First-principles data

Formula  Symmetry  System  Method  Result
Be2CrO4H  R-3m  -  r2SCAN+rVV10  ΔE_f -2.46 eV/atom
CaMnO2  #59  -  r2SCAN+U  ΔE_f -2.61 eV/atom
BiClO2Pb  #107  -  HSE06+D3  net spin moment 0.00 μB/atom
CdF6Pb2  #71  -  r2SCAN  mean atomic volume 15.8 Å³ per atom
NaNdSe2  #166  -  r2SCAN+rVV10  volumetric mass density 5.02 g/cm3; formation energy with respect to competing phases -76 meV atom⁻¹
Co12Fe2La2Zn3  #155  -  r2SCAN  maximum on-site magnetic moment 2.99 Bohr magnetons; μ_0M_s 1.08 T; abs((N_↑ − N_↓)/(N_↑ + N_↓)) at E_F 64 %; min(E_non-FM) − E_FM 80 meV per magnetic atom
Cu2HgS2  #14  -  r2SCAN  ΔE_f -0.12 eV/atom
AgCl8FeLi4  #12  element: Fe  PBEsol+U+V (U and V by linear response)  largest atomic magnetic moment from PBEsol+U+V 3.96 Bohr magnetons